Computed values

* polar orthorhombic Hf₀.₅Zr₀.₅O₂ (space group 29) with a cation-site Ge fraction of 3.12%, zero external stress, single Zr₁₆Hf₁₅GeO₆₄ SQS cell, concerted ferroelectric switching by O migration across the cation layers via Pbcm: r2SCAN+rVV10 mean travel of the anions relative to the cations 0.732 Å, effective charge of an anion over its travel -2.04 e
* indium-doped wurtzite Al₀.₇₅Sc₀.₂₅N (16.7% of cation sites), σ = 0, Al₂₈Sc₁₂In₈N₄₈ SQS (one configuration), homogeneous P reversal, wurtzite → h-BN-like → inverted wurtzite: r2SCAN+rVV10 mean travel of the anions relative to the cations 1.164 Å, effective charge of an anion over its travel -2.99 e